{"formula": "CdHSI", "sg": "Pmn2₁, #31", "xc": "optB86b-vdW", "calculated band gap [eV]": 1.28}
{"formula": "TlIrO3", "sg": "P63/mmc", "case": "wavelength: 633, thickness: 10", "xc": "r2SCAN, from the optical spectrum", "plasma energy of the free electrons [eV]": 3.17}